Simulation summary

Task: estimate the HSE result for Ge₂PbTe₄Tl₂ (C2/m) (constrained to the Cs₂PbGe₂Te₄ lattice).
Answer: theoretical smallest direct gap 1.051 eV

Q: What does GGA-PBEsol give for rock salt neptunium monotelluride?
A: The volume is 28 Å³ per atom.

Q: What does GGA-PBEsol give for Pt3Se2 (R32)?
A: The B0 is 139 GPa.

Q: What does revTPSS give for HfSbSc (P4/nmm)?
A: The mean density of states in a window of roughly ±0.2 eV centred on EF is 0.828 states/eV per atom.

Task: estimate the r²SCAN result for AuInS (R-3m).
Answer: density ρ 7.715 g/cc, ⟨dNN⟩ 2.463 Å, a-axis length 6.287 Å and unit-cell parameter c 25.94 Å

Q: What does SOGGA give for Ge₄O₅Sn (I4)?
A: The mh* (harmonic average over directions) is 1.224 m0.

Task: estimate the LDA result for S₂Se₂SnV (P-3m1).
Answer: mean density of states in a window of roughly ±0.2 eV centred on EF 0.338 states/eV per atom, spin polarization near the Fermi level 38.06 % and largest local spin magnetic moment μ_spin 0.897 μ_B

Task: estimate the r2SCAN+D3(BJ) result for GaN4 (C2/m).
Answer: formation energy 0.5 eV atom⁻¹

Q: What does rVV10 give for Nb₂S₁₀Sn₃ (C2/m) (under +3% shear between [010] and [100])?
A: The mh* (harmonic average over directions) is 1.532 m0, the total energy per atom referenced to zero strain is -0.267 meV atom⁻¹ and the shear stress is 0.991 GPa.

Q: What does GGA-PBEsol give for Mn₃Pt₇ (C2/m) (-2% [010] uniaxial strain)?
A: The theoretical band gap is 0.0 eV.

Task: estimate the r²SCAN result for CoHfSi (Pnma).
Answer: volume 14 Å³ per atom

Task: estimate the B1WC result for H₇NPb₂S (Cc).
Answer: theoretical smallest direct gap 2.512 eV

Q: What does GGA-PBEsol give for AgCuNi₁₂Zn₂ (Cmmm)?
A: The formation energy is 0.0 eV atom⁻¹.

Task: estimate the rVV10 result for C22H18O2 (P-1) (at 2 GPa).
Answer: frequency of the lowest Γ-point optical mode (negative values denote imaginary frequencies) 55.39 cm^-1

Q: What does PET-OMat-S (machine-learned potential) give for CoFe₅Ni₆ (Immm)?
A: The formation energy is -0.1 eV atom⁻¹.

Q: What does r²SCAN give for HfNO₂Sc (I2₁2₁2₁) (biaxial ε∥ = +2%, (001) plane)?
A: The mh* (harmonic average over directions) is 0.970 m0, the total energy per atom referenced to zero strain is 12.44 meV atom⁻¹ and the average in-plane stress (tensile positive) is 8.285 GPa.